Simulation summary

crystal & system & functional & remark & result \\
\hline
the reaction 6 Al(N(CH3)2)3(g) + 1/2 [ScBr3]2(g) → Al3Sc(s) + 3 AlBr(g) + 18 CH3NCH2(g) + 9 H2(g) & - & ωB97M(2) with measured sublimation enthalpies and rev-vdW-DF2's formation energy of the solid & the same calculation in ωB97M-V missed its lab check & reaction enthalpy at 298 K 29.70 eV \\
a-Si3N4 slab terminated by NH2 (4.3 nm⁻²) and NH (4.3 nm⁻²) & reaction Ru(chd)(CO)3 → Ru(chd)(CO)2* + CO (Ru(chd)(CO)3 = tricarbonyl(1,3-cyclohexadiene)ruthenium), supercell area of 1.16 nm² & optB88-vdW//r2SCAN+rVV10 & not checked against measurements; its edge-sharing tetrahedra may be unusually reactive; one patch of a glass that a learned potential made; the slab has a lower form & reaction energy (from the separated reactants to the adsorbed products) 0.07 eV; reaction energy (from the separated reactants to the separated products) 0.30 eV; desorption energy of the gaseous product 0.23 eV \\